## SiO2 (space group C2/m), Br substituting for O (site 4 of 8), 1 in 24
r²SCAN results
net spin moment of the cell: 1 μB
largest spin moment on one atom: 0.268 μB

## Ni2Al5 (space group C2/c), (001) surface, 16.5 Å film
HSE results
density of states within about 0.2 eV of the Fermi level: 0.284 states/eV per atom

## CaNi₄Sb₂ (space group P4₂/mnm), neutral Ca vacancy, 28-atom cell
HSE results
density of states within about 0.4 eV of the Fermi level: 0.547 states/eV per atom

## BiSb5Se2Te7 (space group P3m1), neutral Te-on-Sb antisite (site 4 of 5), 45-atom cell
HSE06+D3(BJ) results
remark: doubtful: the k-mesh, or the interpolation on it, may be too coarse
calculated widest gap near the Fermi level: 0.411 eV

## SrZnBiF (space group P4/nmm), Sn substituting for Bi, 1 in 8
SevenNet-l3i5 (machine-learned potential) results
substitution energy: -0.3 eV

## (100) Si₂CGe surface (space group Fmm2), 3.5 Å film
PET-OMat-S (machine-learned potential) results
surface energy: 1.0 J/m²

## BaSe₃ (space group Cmcm), P substituting for Se (5-fold site), 1 in 24
r2SCAN+D3(BJ)-ATM results
net spin moment of the cell: 1 μB
largest spin moment on one atom: 0.314 μB

## HfLi4Hg (space group C2/m)
AM05 results
calculated band gap: 0.0 eV

## (110) LuTaO₄ surface (space group C2/m), 11.3 Å film
MS1 results
remark: doubtful: it includes the strain energy of another functional's geometry
surface energy: 0.7 J/m²

## La₂TaN₃O (space group Immm)
MACE-MPA-0 (machine-learned potential) results
shear modulus (Hill average): 83.50 GPa
Young's modulus (Hill average): 216.3 GPa
Poisson's ratio (Hill average): 0.295
longitudinal speed of sound in a polycrystal: 5.921 km/s
transverse speed of sound in a polycrystal: 3.192 km/s
elastic Debye temperature: 430.5 K

## InGaAlSb₃ (space group Amm2), Zn substituting for Al, 1 in 4
HSE results
density of states within about 0.4 eV of the Fermi level: 0.282 states/eV per atom

## HfW₂O₈ (space group P3̄m1), Ta substituting for W, 1 in 6
r2SCAN+D3(BJ)-ATM results
substitution energy: 0.9 eV

## Sr2Pd3AuGa4 (space group P-4m2), neutral Au interstitial, 30-atom cell, from the pure elements
r2SCAN+rVV10 results
remark: doubtful: it includes the strain energy of another functional's geometry
defect formation energy: 0.7 eV

## (100) Na₄OI₂ surface (space group I4/mmm), 4.6 Å film
MACE-MPA-0 (machine-learned potential) results
surface energy: 0.2 J/m²

## Y2IrGa3 (space group P63/mmc)
BLYP results
density of states within about 0.4 eV of the Fermi level: 0.549 states/eV per atom

## In₆GaTe₄Se₃ (space group Cm), neutral In vacancy (site 3 of 6), 42-atom cell
r²SCAN results
density of states within about 0.4 eV of the Fermi level: 0.344 states/eV per atom

## Mn₂Fe₅Co (space group I4mm)
GGA-PBEsol results
lowest optical phonon at the zone centre (negative if imaginary): 204.4 cm⁻¹

## W4SeS7 (space group Cm)
r2SCAN+D3(BJ) results
volume: 18 Å³ per atom

## La₃RuSn (space group P2₁/m)
GGA-PBEsol results
elastic Debye temperature: 165.0 K

## Nb₂TiSe₆ (space group C2/m)
r2SCAN+rVV10 results
volume: 22 Å³ per atom

## BiSO (space group I4/mmm), neutral O vacancy, 30-atom cell, from the pure elements
r2SCAN+D3(BJ) results
defect formation energy: 3.7 eV

## CaRhGe₂ (space group C2/m)
GGA-PBEsol results
density of states within about 0.4 eV of the Fermi level: 0.494 states/eV per atom

## CdZn₂STe₂ (space group P3m1), Cl substituting for S, 1 in 9
HSE results
calculated widest gap near the Fermi level: 1.452 eV
calculated gap between filled and empty levels: 0.000 eV

## Bi2Te3-type In2Te3 (space group R-3m), Na substituting for In, 1 in 14
HSE results
remark: doubtful: the cells may differ in a second way, such as a distortion that only some of them made, so their differences needn't come from the stated change
density of states within about 0.4 eV of the Fermi level: 0.312 states/eV per atom